{"compound": "C_O in the a-HfO2/a-SiO2 stack between TiN(001) contacts with 1.7 excess O per nm²", "system": "10.6 Å from the electrode's outer plane at interface 1 (with the amorphous HfO2) and 1.6 Å from the boundary between the oxides, in the amorphous HfO2, at a site bonded to 3 Hf, 8.6×10¹³ per cm²", "method": "HSE06", "remark": "one site in one model", "defect charge state q at the Fermi level of the electrode [e]": -2, "number of electrons donated to the metal gate by the defect, Bader partitioning": -0.96, "d(C–Hf), shortest bond of the C atom [Å]": 2.100, "carbon Bader charge [e]": -1.94}